DFT results

Calculations on AmS2O9 (P-1) with r²SCAN yield a net magnetic moment μ of 0.25 Bohr magnetons per atom. Calculations on K₃TiV₂O₈ (C2/m) with r2SCAN+U yield a m_e* of 1.50 m_e. Calculations on Cs₂GaTiBr₆ (Immm) with r2SCAN+U+rVV10 yield an absolute value of eQV_zz/h at the gallium nucleus of 1.36 MHz, a highest NQR transition frequency for Ga of 0.680 MHz, an electric field gradient V_zz at Ti of 8.48 ×10²¹ V/m², a quadrupole asymmetry parameter for titanium of 0.08, an absolute value of eQV_zz/h at the titanium nucleus of 50.6 MHz and a highest NQR transition frequency for Ti of 10.8 MHz. With r²SCAN, we obtain for BiSnF₅ (Cm) a tin 5p occupation number per atom of 0.8, an occupied Sn 5p band centre relative to the VBM of -3.69 eV, a fluorine 2p occupation number per atom of 5.6 and an occupied F 2p band centre relative to the VBM of -3.90 eV.